Computed values

Task: estimate the r²SCAN result for SnAuLa2 in Amm2.
Answer: ε_2 at 0.5 eV excluding the intraband (Drude) term 35, ε_2 at 0.75 eV excluding the intraband (Drude) term 20, ε_2 at 1 eV excluding the intraband (Drude) term 20, ε_2 at 1.25 eV excluding the intraband (Drude) term 27, ε_2 at 1.5 eV excluding the intraband (Drude) term 22 and ε_2 at 2 eV excluding the intraband (Drude) term 17

Q: What does r²SCAN give for Ni10TiB3 in Fm-3m?
A: The ε_2 at 0.5 eV excluding the intraband (Drude) term is 83, the ε_2 at 0.75 eV excluding the intraband (Drude) term is 78, the ε_2 at 1 eV excluding the intraband (Drude) term is 45, the ε_2 at 1.25 eV excluding the intraband (Drude) term is 29, the ε_2 at 1.5 eV excluding the intraband (Drude) term is 32 and the ε_2 at 2 eV excluding the intraband (Drude) term is 26.